Computed values

Compound  Space group  Theory  Remark  Result  observed
CrN(100) (Fm-3m) covered by MgO(100) (Fm-3m)  -  r2SCAN+rVV10 with HSE06 band edges  -  valence band offset Ev(MgO) − Ev(CrN) -3.18 eV; conduction band offset Ec(MgO) − Ec(CrN) 1.89 eV  -
CaO(100) (Fm-3m)/Mg2PN3(100) (Cmc2_1) interface  -  r2SCAN+rVV10  -  work of separation (WoS) 0.708 J m⁻²; minimum atom–atom distance between film and substrate 2.15 Å; potential step due to the interface dipole -0.752 eV  -
InSe monolayer on a Bi(01-12) electrode  -  r2SCAN+rVV10 with HSE06 band edges  this method failed a lab check: a barrier's change between two contacts, against spectra  n-SBH 0.162 eV; p-SBH 2.25 eV  -
2D heterostructure TiNBr/TeO2  -  r2SCAN+rVV10 with HSE06 band edges  -  conduction band offset Ec(TiNBr) − Ec(TeO2) -2.40 eV  -
P-3m1 Pr2O3(0001) on P21/m PbTi3O7(001)  -  r2SCAN+rVV10 with HSE06 band edges  4f levels left out  valence band offset Ev(Pr2O3) − Ev(PbTi3O7) -0.363 eV; conduction band offset Ec(Pr2O3) − Ec(PbTi3O7) 1.55 eV  -
Ca(111) (Fm-3m)/NbP(101) (I4_1md) interface, lattice match 2  -  r2SCAN+rVV10  -  work of separation (WoS) 2.97 J m⁻²; minimum atom–atom distance between film and substrate 2.65 Å; contact potential difference V_CPD -2.36 eV  -
Ba2SnO4(001) (I4/mmm)/CaO2(001) (I4/mmm) interface  -  r2SCAN+rVV10  -  work of separation (WoS) 0.540 J m⁻²; minimum atom–atom distance between film and substrate 2.20 Å; potential step due to the interface dipole -0.541 eV  -
LaZn(100) (Pm-3m)/SrSnO3(101) (Pnma) interface, lattice match 2  -  r2SCAN+rVV10 with HSE06 band edges  this method failed a lab check: a barrier's change between two metals on one substrate  n-SBH 0.0419 eV; p-SBH 3.53 eV  -
Hf(0001) (P6_3/mmc)/PtGe(101) (Pnma) interface, lattice match 2  -  r2SCAN+rVV10  -  work of separation (WoS) 4.16 J m⁻²; minimum atom–atom distance between film and substrate 2.58 Å; contact potential difference V_CPD -0.321 eV  -
R-3c LaCuO3(01-12) on Pm-3m SrTiO3(100), fit 3  -  r2SCAN+rVV10 with HSE06 band edges  this method failed a lab check: a barrier's change between two metals on one substrate  n-SBH 1.03 eV; p-SBH 2.30 eV  -
P4/nmm WO3(001) on I-4 ZnGa2S4(100)  -  r2SCAN+rVV10  -  work of separation (WoS) 0.164 J m⁻²; minimum atom–atom distance between film and substrate 2.96 Å; potential step due to the interface dipole 0.268 eV  -
PdTe(10-10) (P6_3/mmc)/BaZrO3(100) (Pm-3m) interface, lattice match 2  -  r2SCAN+rVV10  this method failed a lab check: work of separation  work of separation (WoS) 0.604 J m⁻²  -
MgCl2(0001) (P-3m1)/GaN(10-10) (P6_3mc) interface  -  r2SCAN+rVV10  -  work of separation (WoS) 0.290 J m⁻²; minimum atom–atom distance between film and substrate 3.32 Å; potential step due to the interface dipole -0.255 eV  -
Pm-3m TmTl(110) on Fm-3m SrO(100), fit 2  -  r2SCAN+rVV10 with HSE06 band edges  this method failed a lab check: a barrier's change between two metals on one substrate; 4f levels left out  n-SBH 0.353 eV; p-SBH 4.42 eV  -
Pca21 ZrO2(100) on I-42m Zr3GeO8(001)  -  r2SCAN+rVV10 with HSE06 band edges  -  valence band offset Ev(ZrO2) − Ev(Zr3GeO8) 0.324 eV; conduction band offset Ec(ZrO2) − Ec(Zr3GeO8) 0.109 eV  -
Au(111) (Fm-3m)/ZnTe(111)A (F-43m) interface, lattice match 4  -  r2SCAN+rVV10 with HSE06 band edges  this method failed a lab check: a barrier's change between two metals on one substrate  n-SBH 1.44 eV; p-SBH 0.594 eV  Au on ZnTe: Schottky barrier for holes 0.65 eV
AgTi2NbTe6  C2/m  r²SCAN  the magnetic order is undecided  maximum atomic magnetic moment μ_max 1.04 μ_B; magnetisation μ0M 0.08 T; absolute value of the spin polarization at EF 41 %; energetic preference for ferromagnetism over the lowest-lying alternative ordering 0.0 meV per magnetic atom  -
SnO(001) (P4/nmm) covered by PbI2(0001) (P6_3mc) [4H polytype]  -  r2SCAN+rVV10 with HSE06 band edges  -  valence band offset Ev(PbI2) − Ev(SnO) -2.13 eV; conduction band offset Ec(PbI2) − Ec(SnO) -0.169 eV  -
LiO(0001) (P6_3/mmc) covered by BeO(0001)A (P6_3mc)  -  r2SCAN+rVV10 with HSE06 band edges  -  valence band offset Ev(BeO) − Ev(LiO) -1.87 eV; conduction band offset Ec(BeO) − Ec(LiO) 3.36 eV  -
Ta3N  C222_1  r²SCAN  -  D_calc 15.67 g cm⁻³; cohesive energy of the solid 7.91 eV/atom; electronic DOS g(EF) 0.407 per eV per atom  -
TaN(100) (Fm-3m)/MgO(100) (Fm-3m) interface  -  r2SCAN+rVV10  this method failed a lab check: work of separation  work of separation (WoS) 0.686 J m⁻²  -
P-3m1 HfS2(0001) on C2/c Nb2O5(001)  -  r2SCAN+rVV10  -  work of separation (WoS) 0.223 J m⁻²; minimum atom–atom distance between film and substrate 2.19 Å; potential step due to the interface dipole 0.136 eV  -
ZnTe(110) (F-43m)/MgH2(110) (P4_2/mnm) interface  -  r2SCAN+rVV10  -  work of separation (WoS) 0.340 J m⁻²; minimum atom–atom distance between film and substrate 1.71 Å; potential step due to the interface dipole 0.678 eV  -
GeAsSe(001) (Pnna) covered by MgI2(0001) (P-3m1)  -  r2SCAN+rVV10 with HSE06 band edges  -  valence band offset Ev(MgI2) − Ev(GeAsSe) -0.765 eV; conduction band offset Ec(MgI2) − Ec(GeAsSe) 1.10 eV  -